DFT results

## GeBiSb3Te7 (space group P3m1), -2.4% biaxial strain in the (0001) plane
rev-vdW-DF2 results
lattice constant a: 4.222 Å
lattice constant c: 24.36 Å
density: 6.803 g/cm³
mean distance to the nearest neighbour: 3.018 Å
shortest distance from Ge to its first shell of neighbours: 2.975 Å
longest distance from Ge to its first shell of neighbours: 2.979 Å

## BaSrTi2O6 (space group I4mm)
DFT-PBE results
lattice constant a: 5.604 Å
lattice constant c: 8.200 Å
density: 5.373 g/cm³
mean distance to the nearest neighbour: 2.076 Å

## In2GaAlO6 (space group Cm)
DFT-PBEsol results
lattice constant a: 12.93 Å
lattice constant b: 3.202 Å
lattice constant c: 5.971 Å
density: 5.790 g/cm³
mean distance to the nearest neighbour: 1.873 Å
β of the conventional cell: 101.4 °

## InGa4AsSb4 (space group #160), biaxially strained by -1% in the (0001) plane
DFT-PBEsol results
lattice constant a: 4.276 Å
lattice constant c: 53.36 Å
density: 5.635 g/cm³
mean distance to the nearest neighbour: 2.616 Å
shortest distance from As to its first shell of neighbours: 2.567 Å
longest distance from As to its first shell of neighbours: 2.627 Å

## Fe2PtPdNi8 intermetallic (space group #10)
DFT-PBE results
lattice constant a: 5.149 Å
lattice constant b: 3.604 Å
lattice constant c: 8.104 Å
density: 10.27 g/cm³
mean distance to the nearest neighbour: 2.503 Å
β of the conventional cell: 108.3 °

## vanadium telluride VTe2, 2D sheet
DFT-PBE results
remark: doubtful
lattice constant a: 3.596 Å

## lanthanum manganese silicide LaMn3Si2 (space group #191), FM
DFT-PBEsol results
lattice constant a: 5.329 Å
lattice constant c: 3.678 Å
density: 6.607 g/cm³
mean distance to the nearest neighbour: 2.511 Å

## SnGe7Si4 (space group #8)
DFT-PBEsol results
lattice constant a: 14.87 Å
lattice constant b: 3.984 Å
lattice constant c: 9.537 Å
density: 4.520 g/cm³
mean distance to the nearest neighbour: 2.411 Å
β of the conventional cell: 105.9 °

## SnGeBi4Te8 (space group #12)
DFT-PBE results
lattice constant a: 27.30 Å
lattice constant b: 4.404 Å
lattice constant c: 7.660 Å
density: 7.418 g/cm³
mean distance to the nearest neighbour: 3.066 Å
β of the conventional cell: 95.54 °

## MgAg intermetallic (space group #166)
DFT-PBEsol results
lattice constant a: 3.012 Å
lattice constant c: 13.80 Å
density: 6.075 g/cm³
mean distance to the nearest neighbour: 2.883 Å
experimental value: MgAg (Pm-3m): density = 6.042 g/cm³ (single crystal, 298 K)

## rhombohedral Al4C3 (space group R-3m)
DFT-PBE results
lattice constant a: 3.354 Å
lattice constant c: 25.12 Å
density: 2.931 g/cm³
mean distance to the nearest neighbour: 1.974 Å
shortest distance from C to its first shell of neighbours: 1.928 Å
longest distance from C to its first shell of neighbours: 2.182 Å
experimental value: a = 3.33, c = 24.89 Å (X-ray diffraction), density = 2.99 g/cm³ (hexagonal)

## hafnium molybdenum sulfide HfMoS4, 2D sheet
DFT-PBEsol results
lattice constant a: 3.286 Å
lattice constant b: 5.812 Å
mean distance to the nearest neighbour: 2.437 Å
height between the outermost atoms: 3.165 Å
shortest distance from S to its first shell of neighbours: 2.409 Å
longest distance from S to its first shell of neighbours: 2.567 Å